First-principles data

## yttrium silver nitride Y3AgN in Imma, no. 74
DFT (r2SCAN) results
shear modulus: 46 GPa
Young's modulus: 117 GPa